First-principles data

PBE predicts that SnSiO4 (F-43m) (remark: doubtful) has a reciprocal of the direction-averaged inverse hole effective mass of 2.583 mₑ.